First-principles data

CH10AlFN2O6P2 (Cmcm, #63), silicon substituting for aluminum (Si_Al), at the chemical potentials of the host's decomposition phases | r²SCAN+rVV10 with HSE06 band edges (remark: further charges may be stable) | defect formation energy at the valence band maximum (q = +1): -2.80 eV | defect formation energy at the valence band maximum (q = -1): 9.41 eV
zincospiroffite (O8Te3Zn2), fluorine substituting for oxygen (F_O), 8f site at (0.2, 0.39, 0.19), most favorable growth conditions for the defect | r²SCAN with HSE06 band edges | defect formation energy at the valence band maximum (q = +1): -1.85 eV | defect formation energy at the valence band maximum (q = 0): 1.52 eV | defect formation energy at the valence band maximum (q = -1): 4.46 eV